DFT results

Formula  System  Theory  Interatomic separation r(K-Si) for the 4 Si atoms closest to K [Å]  Longitudinal force constant ΦL(K–Si) for the 4 Si atoms nearest to K [eV/Å²]
3C-carborundum  K replacing C (K_{C}), charge state +3  r2SCAN  2.61  5.6